DFT results

Q: What does r2SCAN meta-GGA give for a (001) slab of BeNi4Si (P4/mmm, no. 123) (nonmagnetic calculation)?
A: The surface energy is 2.58 J/m2.

Q: What does r2SCAN meta-GGA give for a (151) slab of BiSnLa (Cmcm, no. 63)?
A: The surface energy is 0.83 J/m2.

Q: What does GGA-PBEsol give for the (110) surface of Sr4Ga10Sn13 (I-43m)?
A: The surface energy is 0.52 J/m2.

Task: estimate the r2SCAN meta-GGA result for the (112) surface of SmNiB4 (I4/mmm) (no spin).
Answer: surface energy 2.28 J/m2

Task: estimate the r²SCAN+rVV10 result for the (100) surface of Li2ZnTe2 (Fdd2).
Answer: surface energy 0.38 J/m2

Task: estimate the r2SCAN meta-GGA result for a (0001) slab of ScV2MoC3H (R3m, no. 160).
Answer: surface energy 1.89 J/m2

Q: What does r²SCAN+rVV10 give for a (110) slab of Ag3Mg4NaSb4 (P-43m, no. 215)?
A: The surface energy is 0.65 J/m2.

Q: What does r²SCAN+rVV10 give for the (001) surface of AgBiTi2O6 (Pmc21)?
A: The surface energy is 1.27 J/m2.